DFT (r2SCAN) run on TiMnRuGa in F4̄3m finished: max. atomic-sphere spin moment m_s = 3.35 μB
hybrid DFT (HSE06) run on CdMn₂Cl₆ in C2/m finished: calculated band gap E_g = 4.69 eV
DFT (r2SCAN) run on Sc5CCl8 in C2/m finished: mean Bader atomic volume of scandium = 10.6 Å^3, mean Bader atomic volume of carbon = 18.8 Å^3, mean Bader atomic volume of chlorine = 27.8 Å^3
r2SCAN+rVV10 run on SnO in Pbcm finished: ΔE_hull = 90 meV atom⁻¹, cohesive energy E_c = 4.53 eV per atom, density = 6.31 g/cm^3, ΔE_f with SOC = -1.363 eV per atom [observed: SnO (P4/nmm): cohesive energy 833 kJ/mol (heats of formation), formation enthalpy -285.8 kJ/mol (298 K); SnO (tetragonal, P4/nmm): density 6.446 g/cm³ (273 K)]
r2SCAN+rVV10 run on C12H14BrNO2 in P21 finished: size of the Br NMR quadrupolar coupling C_Q = 552 MHz, maximum bromine nuclear quadrupole resonance (NQR) frequency = 276 MHz
r2SCAN+U shifted to the HSE06 gap run on CaY₂MoO₆ in P1 finished: index of refraction at 63° to the b-axis for a wavelength of 589 nm = 2.05, refractive index (589 nm, 13° from c) = 2.16, refractive index at 589 nm in a direction 15° from the a axis = 2.20
r2SCAN+rVV10 run on RaSeS2 in P-421m finished: m_e* (∥ ab) = 0.68 m₀, electron effective mass along the c axis = 1.4 m₀
DFT (r2SCAN) run on LaCrFeP₂ in I4̄m2 finished: unscreened Drude plasma frequency ħω_p = 2.70 eV, smallest eigenvalue of the unscreened plasma frequency tensor = 2.15 eV, energy of the lowest-lying plasmon = 16.42 eV, solar absorptance of an opaque sample = 47 %, daylight transmittance of a 10 nm film = 28 %, width of the photon-energy range with hyperbolic dispersion = 0.00 eV